r²SCAN on r²SCAN+rVV10 geometries predicts that a surface Zn atom (bonded to 3 O, and to F of the adsorbate; 0.1 Å above the adsorbate-free surface's top heavy atom; one of 2 alike) beside the adsorbed product of the step WF6 → WF5* + F* on clean (101̄0) surface of wurtzite ZnO (coverage 0.75 per nm²) (remark: the product may have lower forms) has a Bader charge of Zn (ground state) of 1.34 e, a Bader charge of Zn (with the core hole, counting its charge) of 1.92 e and a range of the initial-state Zn 2p3/2 shifts over the like atoms (highest less lowest) of 0.22 eV.